With LAK ΔSCF on r2SCAN geometries, we obtain for an Al atom (bonded to 8 Ti at 2.69 to 3.12 Å, 1 Hf at 2.79 Å and 1 La at 3.18 Å; bonded to the added La; in the electrode's outer plane) at La on Hf's site (2.7 Å into the amorphous HfO2 from the electrode's outer plane) in a stack of amorphous HfO₂ layer between (001)-oriented Ti₃AlC electrodes (remark: atoms' shifts narrowly missed their lab check; one small model of the interface; the stack's own moments are left out) an Al 2p BE (vs. EF, calibrated to one measured line) of 71.56 eV.